When the (100) surface of Y5Al3C4 (P4/mbm) (ending in Y over Al) is calculated with r²SCAN, the surface energy is 1.5 J/m².
When the (010) facet of La₆Mg₅Ga (Cmmm) (outermost layer Mg, subsurface Mg and 2 La) is calculated with r²SCAN, the surface energy is 0.8 J/m².
When the (001) facet of CeB₂O₄Cl (P1̄) (outermost layer Cl, subsurface Ce) is calculated with r²SCAN+U, the surface energy is 0.3 J/m².
We ran r²SCAN+U+rVV10 on the (111̄) facet of CoPO₃F·3H₂O (P1̄) (outermost layer 2 H, subsurface a half layer of O, a half layer of O and PO₂FH₂) and found that its surface energy is 0.5 J/m².
When the (121̄) facet of Y₂Co₃Si₅ (C2/c) (outermost layer Y₂Co₃Si₅, subsurface Y₂Co₃Si₅) is calculated with r²SCAN, the surface energy is 1.8 J/m².
When the (201̄) facet of monoclinic Cr₃Se₄ (C2/m) (outermost layer Se, subsurface Cr) is calculated with r²SCAN, the surface energy is 0.4 J/m².
We ran r²SCAN on the (111) facet of Heusler Ni₂MnIn (outermost layer a half layer of Mn, subsurface Ni) and found that its surface energy is 1.8 J/m².
We ran r²SCAN on the (010) surface of BiMgO(AsO4) (P-1) (ending in O over As) and found that its surface energy is 0.8 J/m².